Calculated properties

Calculations on TaNbP2 (space group Imm2) (+1.6% biaxial strain in the (001) plane) with SevenNet-l3i5 (machine-learned potential) yield an energy relative to the unstrained cell of 9.339 meV/atom and a mean in-plane stress, positive in tension of 5.779 GPa.

With PET-MAD-S 1.6 (machine-learned potential), we obtain for RuSbS (space group P21/c) (+0.75% uniaxial strain along [010]) an energy relative to the unstrained cell of 0.881 meV/atom and a uniaxial stress, positive in tension of 1.949 GPa.

With DFT-LDA, we obtain for tetragonal PbO (ε$_{biax}$ = +2.25% in the (001) plane, all other strains zero) an energy relative to the unstrained cell of 9.269 meV/atom and a mean in-plane stress, positive in tension of 3.300 GPa.

Calculations on rutile SnO$_2$ (space group #136) (+3% strain applied along the [001] axis) with DFT-LDA yield an energy relative to the unstrained cell of 10.04 meV/atom and a uniaxial stress, positive in tension of 8.985 GPa.

With EAM (force field), we obtain for Fe5CoNi4 (space group C2/m) (+4.5% shear strain between [010] and [001]) an energy relative to the unstrained cell of 7.692 meV/atom and a shear stress of 4.823 GPa.

Calculations on Ti$_2$CN (space group #166) (-3% (0001) biaxial strain) with GFN1-xTB (tight binding) yield an energy relative to the unstrained cell of 25.09 meV/atom and a mean in-plane stress, positive in tension of -14.99 GPa.

Calculations on the copper silver bromide Cu$_3$AgBr$_4$ (space group #215) (-2% (001) biaxial strain) with GGA-PBE yield an energy relative to the unstrained cell of 1.752 meV/atom and a mean in-plane stress, positive in tension of -0.533 GPa.

Calculations on cubic perovskite CsCdF₃ (-2% biaxial strain in the (001) plane) with GGA-PBEsol (remark: doubtful) yield an energy relative to the unstrained cell of 6.363 meV/atom.

Calculations on 8H-SiC (space group #186) (+1% (0001) biaxial strain) with BLYP yield an energy relative to the unstrained cell of 3.373 meV/atom and a mean in-plane stress, positive in tension of 5.193 GPa.

With GGA-PBE, we obtain for Ag$_3$Cu$_3$Sn$_2$ intermetallic (space group #6) (uniaxial ε_[001] = +2%, ε$_⊥$ = 0) (remark: doubtful) an energy relative to the unstrained cell of 2.172 meV/atom.

With PET-OMat-S (machine-learned potential), we obtain for tetrataenite (FeNi) (ε$_{biax}$ = +2% in the (001) plane, all other strains zero) an energy relative to the unstrained cell of 9.431 meV/atom and a mean in-plane stress, positive in tension of 6.495 GPa.

Calculations on Pt$_2$Ru$_3$ intermetallic (space group #139) (+1.6% (001) biaxial strain) with SevenNet-l3i5 (machine-learned potential) yield an energy relative to the unstrained cell of 5.872 meV/atom and a mean in-plane stress, positive in tension of 3.805 GPa.